DFT results

DFT (r2SCAN) predicts that the complex formed by C substituting for O and C substituting for O (C_{O}–C_{O}) in monoclinic ZrO2 (space group P2_1/c) (charge -2, on the O site with 4 Zr at 2.15 to 2.27 Å and the O site with 3 Zr at 2.05 to 2.16 Å, atom: C with 1 C at 1.52 Å and 4 Zr at 2.14 to 2.73 Å, part of the defect) has a Bader charge of C (ground state) of -1.30 e.
r²SCAN on r²SCAN+rVV10 geometries gives a C atom (in C5H5; bonded to H and 2 C; one of 3 alike) of the adsorbed product of the step RuCp2 → Ru(C5H5)* + C5H5* on clean (100)-oriented TiN surface (at a coverage of 0.86/nm²) (remark: the product may have lower forms) a Bader charge of C (ground state) of -0.07 e, a Bader charge of C (with the core hole, counting its charge) of -1.26 e and an adsorbate's gain of Bader electrons with the core hole (which overstates the charge transfer) of 0.55.